O vacancy near the interface between monoclinic HfO2(001) and amorphous SiO2, HfO2 on top, site 5.9 Å inside monoclinic HfO2, counted from interface 2, coordinated to 3 Hf by hybrid DFT (HSE06) (remark: one site in one model; this method missed its lab check) => VBM-referenced vertical level of monoclinic HfO2, charge 0 to -1 6.11 eV, Franck-Condon shift in the final state of the 0 → -1 charge transition 0.71 eV, VBM-referenced vertical level of monoclinic HfO2, charge -1 to 0 4.43 eV, Franck-Condon shift in the final state of the -1 → 0 charge transition 0.98 eV, ΔQ between the relaxed geometries of charge states 0 and -1 3.1 amu^½ Å